W at the Σ3 (110) twist grain boundary in bcc Mo, 1.19 solute atoms per nm² | r2SCAN meta-GGA (remark: this method missed its lab check; the solute's site lies off the boundary plane) | minimum segregation energy over all sites, relative to the most stable bulk Mo site (negative if bound) 0.01 eV
hydrolysis of SiF3–OSi(OH)3 (a cluster mimicking SiO2) at the Si–O bond promoted by H3PO4(aq), 3 further explicit waters, etchant at 1 mol/L, associative path | ωB97M-V/SMD//B3LYP-D4 (remark: this method missed its lab check) | ΔG of the product complex vs. separated reactants (25 °C) 21.0 kJ/mol
Ti-doped tetragonal ZrO2 (P42/nmc) with 6.25% of the cation sites substituted, clamped to the polar phase's (111) plane at -3% biaxial strain, in its own lowest orientation, one quasi-random Zr30Ti2O64 cell | r2SCAN meta-GGA (remark: the same calculation in r2SCAN+rVV10 missed its lab check; the tetragonal cell is distorted, and is tetragonal only on average) | total energy relative to the ferroelectric orthorhombic (Pca2_1) film -43.3 meV per formula unit
α-cristobalite SiO2(101) with 4.9 NH2 per nm², band of the symmetric C-H stretch of CH3 bonded to Si (3 modes per cell) at the reacting site after the step N-H* + SiMe3(NMe2) → N-SiMe3* + HNMe2, 1.6 nm² cell | rev-vdW-DF2 (remark: such values missed their lab check in r2SCAN+rVV10; one of several forms of this termination; the product may have lower forms) | intensity-weighted average harmonic wavenumber 2928 1/cm
TiI4 adsorbed on hydroxylated α-Al2O3(0001), with 15.3 bridging OH per nm², coverage 0.73 per nm², intact | ωB97M-V//r²SCAN+rVV10 (remark: not checked against measurements) | adsorption energy, defined as E(adsorbate/surface) − E(surface) − E(free adsorbate) -1.89 eV
splitting of adsorbed cyclo[CH(SiI3)CHCHCHCH] into adsorbed Cp and adsorbed SiI3 on the Co/Si-terminated (100) facet of CoSi | optB88-vdW//rev-vdW-DF2 (remark: not checked against measurements) | reaction energy at infinite separation of the adsorbed species -1.34 eV
1,2,4-triazole adsorbed on TiN(111), with a full layer of O in the places of the next N, and H on one O in three, coverage 1.08 per nm², intact | r²SCAN+rVV10 (remark: an idealized termination) | shortest H-bond distance r(H···N), surface O-H donor 1.60 Å | largest change in nitrogen-hydrogen bond length on adsorption 0.033 Å | largest change in carbon-nitrogen bond length on adsorption -0.010 Å | largest Δd(N-N) on adsorption -0.002 Å
aqueous cleavage of the Si-O bond of Si(CH3)-O at a corner of the cage Si4O6, whose other corners bear H (a cluster model of a low-k organosilicate) by HF with H3O⁺, 3 further explicit waters, etchant at 1 mol/L, its parts already together, an alternative to the lowest path found, direct path with no adduct | ωB97M-V/SMD//B3LYP-D4 (remark: this method missed its lab check) | free energy of activation ΔG_act (25 °C, max. rise from reactants or any prior minimum) 78.2 kJ/mol